Simulation summary

Formula & Space group & Case & Theory & max. long-lived d moment (PM state) [μ_B] & Highest instantaneous on-site magnetic moment of the d electrons [μ_B] \\
\hline
Y2GeO5 & C2/c & Cu substituting for Ge, 1 in 4 & PBEsol+DMFT & 0.431 & 0.958 \\
CaCo2B2N & I4/mmm & O substituting for N, 1 in 5 & PBEsol+DMFT & 0.296 & 1.431 \\